## Cu [Fm3̄m, no. 225], cleavage along a (111) plane doped with V at Cu sites, V areal density 4.52 nm⁻², i.e. 1 per 4 in-plane primitive cells, uncharged cell, interlayer spacing 2.06 Å at the cut
r2SCAN meta-GGA results
rigid separation energy (at a rigid opening of 2.2 Å): 2.987 J/m²
rigid separation energy (rigidly separated, far apart): 3.283 J/m²

## Al [Fm3̄m, no. 225], cleavage along a (111) plane doped with Rh at Al sites, Rh areal density 3.63 nm⁻², i.e. 1 per 4 in-plane primitive cells, uncharged cell, interlayer spacing 2.30 Å at the cut
r2SCAN meta-GGA results
rigid separation energy (at a rigid opening of 0.25 Å): 0.182 J/m²
rigid separation energy (at a rigid opening of 0.45 Å): 0.473 J/m²
rigid separation energy (at a rigid opening of 0.49 Å): 0.536 J/m²
rigid separation energy (at a rigid opening of 0.65 Å): 0.781 J/m²
rigid separation energy (at a rigid opening of 0.9 Å): 1.114 J/m²
rigid separation energy (at a rigid opening of 1.4 Å): 1.552 J/m²